Simulation summary

r²SCAN+rVV10 run on a 4-atom Mn cluster on bare TiC(100), lowest flat-lying form finished: shortest Mn-Mn distance within the cluster = 2.55 Å, shortest distance to a surface C atom = 1.96 Å, net Bader charge on the cluster = 1.17 e, net Hirshfeld spin moment on the cluster = 1.2 μB, adhesion energy against the free cluster frozen in this shape (positive if bound) = 7.74 eV